Calculated properties

initially bare Ru(10-10), after adsorbing 1.1 N per nm², 0.92 nm² cell by r²SCAN+rVV10 (remark: from a provisional projection; r2SCAN+rVV10's magnetism here may be an artefact) → arithmetic mean of the N-Ru ICOHP over added N atoms bonded to 3 Ru -4.97 eV, mean ICOBI per N–Ru bond, added N with 3 Ru neighbors 0.76